Computed values

freestanding (001)-oriented monoclinic Hf₀.₅Zr₀.₅O₂ (P21/c) thin film with a thickness of 6 cation layers, Hf–Zr plane-alternated film, 2×1 periodicity, bare, 1 Sr_Hf and 1 V_O per cell of area 53 Å², dopants in the middle layers | r²SCAN+rVV10 (remark: not checked against measurements) | effective coordination number averaged over Sr sites: 6.5 | average Sr bond length: 2.456 angstrom | average atoms-in-molecules (AIM) charge on strontium: 1.60 e | distance from the O vacancy to the nearest Sr atom: 2.48 angstrom | average bond vector change in regions remote from the dopants: 0.14 angstrom
a free-standing (100) film of 7 cation layers cut from rock salt (Fm-3m) MgO, 3×3 cell, bare, doped with 1 Sr for Mg per 79 Å² cell, dopants in the middle layers | r²SCAN+rVV10 (remark: not checked against measurements) | effective coordination number averaged over Sr sites: 6.0 | average Sr bond length: 2.285 angstrom | average atoms-in-molecules (AIM) charge on strontium: 1.44 e | average bond vector change in regions remote from the dopants: 0.01 angstrom
isolated slab of 6 cation layers cleaved from bulk rutile TiO₂ (P42/mnm) along the (110) plane, 2×1 lateral cell (38 Å²), no adsorbates, 1 substitutional Sr at Ti sites and 1 V_O, dopants in the subsurface cation layer | r²SCAN+rVV10 (remark: not checked against measurements) | effective coordination number averaged over Sr sites: 9.2 | average Sr bond length: 2.704 angstrom | average atoms-in-molecules (AIM) charge on strontium: 1.67 e | distance from the O vacancy to the nearest Sr atom: 0.16 angstrom | average bond vector change in regions remote from the dopants: 0.05 angstrom